First-principles data

At the r2SCAN+rVV10 level, a Pca2_1 ZrO₂ (100) slab in vacuum (6 cation layers) (polar axis c, 1×2 cell, bare, doped with 1 Nb for Zr and 1 N for O per 51 Å² cell, dopants in the second cation layer) (remark: not checked against measurements) shows an average effective coordination number of Nb of 4.2, a mean Nb bond distance of 1.933 angstrom, an average Bader charge on the niobium atoms of 2.70 e, a mean number of cations bound to N of 4, a mean N bond distance of 2.180 angstrom and an average Bader charge on the nitrogen atoms of -1.54 e.